The Cl_C–Ga_Si complex in 4H-SiC (most stable geometry for each charge state) was studied in r2SCAN meta-GGA (remark: not checked against measurements), where its (+1/0) donor level above the valence band equals 2.00 eV, its pressure coefficient of ε(+1/0) − E_V equals 5 meV/GPa and its pressure coefficient of the (+1/0) transition level relative to the conduction band, as depth below the CBM equals -2 meV/GPa.

Within HSE06 hybrid DFT, a N_i center in monoclinic ZrO2 (spin magnetic moments of 0 and 1 μB in charge states +3 and +2, respectively) is found to have a (+3/+2) triple donor level above the valence band of 1.20 eV and a (+3/+2) triple donor level below the conduction band of 4.09 eV.

Within HSE06 hybrid DFT, Fe on Hf's site in HfSiO4 [I41/amd] (net spin 5 μB at charge -1 and 4 μB at charge -2) is found to have a (-1/-2) double acceptor level above the valence band of 4.03 eV and a (-1/-2) double acceptor level below the conduction band of 3.21 eV.

The F_O–La_Hf complex in hafnium zirconium oxide (HfZrO4) [Pc] (chemically ordered alloy, most stable configuration at every charge state) was studied in r2SCAN meta-GGA (remark: its two charges lie on unlike sites or axes; not checked against measurements), where its acceptor ionization energy (0/-1) equals 4.43 eV, its pressure coefficient of ε(0/-1) − E_V equals 17 meV/GPa and its pressure coefficient of the (0/-1) transition level relative to the conduction band, as depth below the CBM equals -4 meV/GPa.

The Ti_Hf–H_i complex in m-HfO2 (μ_tot(q = -1) = 0 μB, μ_tot(q = -2) = 1 μB, q = -1 in a metastable atomic configuration) was studied in HISS (remark: one charge is never the lowest (negative U); the pair isn't bound at some charges; this method missed its lab check), where its (-1/-2) double acceptor level above the valence band equals 4.09 eV and its (-1/-2) double acceptor level below the conduction band equals 2.48 eV.

Within r2SCAN meta-GGA, Rh on Ga's site in zinc-blende GaP [F-43m] (net spin 0 μB at charge +2 and 1 μB at charge +1) (remark: one charge would lose its carrier to a band; this method missed its lab check) is found to have a (+2/+1) double donor level above the valence band of -0.01 eV and a (+2/+1) double donor level below the conduction band of 1.86 eV.

The Hf_Ga–Li_Ga complex in beta-Ga2O3 (most stable geometry for each charge state) was studied in HSEsol (remark: its two charges lie on unlike sites or axes; not checked against measurements), where its (+1/0) donor level above the valence band equals 0.81 eV, its pressure coefficient of ε(+1/0) − E_V equals 1 meV/GPa and its pressure coefficient of the (+1/0) transition level relative to the conduction band, as depth below the CBM equals 44 meV/GPa.

Within HSE06 hybrid DFT, Sc on Al's site next to Zr on Al's site in wurtzite AlN [P63mc] (in its lowest form at each charge) (remark: its two charges lie on unlike sites or axes; not checked against measurements) is found to have an acceptor ionization energy (0/-1) of 4.78 eV, a pressure coefficient of ε(0/-1) − E_V of 1 meV/GPa and a pressure coefficient of the (0/-1) transition level relative to the conduction band, as depth below the CBM of 42 meV/GPa.